According to r2SCAN+U, MgMnF4 (Cmmm) has a mean spins with what they induce (Mn) of 5 μB.
At the r²SCAN level, K2TlCu2Cl6 (C2/m) shows a mean spins with what they induce (Cu) of 0.50 μB.
At the r²SCAN level, SrLaMnRuO6 (Pc) shows a mean spins with what they induce (Mn) of 4.44 μB and a mean spins with what they induce (Ru) of 2.44 μB.
At the r2SCAN+U+rVV10 level, Tl2CrCl5 (P4/mmm) shows a mean spins with what they induce (Cr) of 3 μB.
At the r2SCAN+U level, double perovskite Sr2MnUO6 shows a mean spins with what they induce (Mn) of 5 μB.
At the r²SCAN level, ZrTi2Nb (P4/mmm) (remark: With all its spins parallel, the crystal lies 68 meV per spin above this order in r2SCAN, which is far less than in the model. So its spins don't follow the model, and none of these values can be relied on) shows a mean spins with what they induce (Ti) of 1.84 μB.
At the r2SCAN+U level, Fe3(BO3)F3 (P6_3/m) shows a mean spins with what they induce (Fe) of 4 μB.
According to r²SCAN, Sr6CuRu2O12 (C2/m) has a mean spins with what they induce (Cu) of 0.98 μB and a mean spins with what they induce (Ru) of 2.8 μB.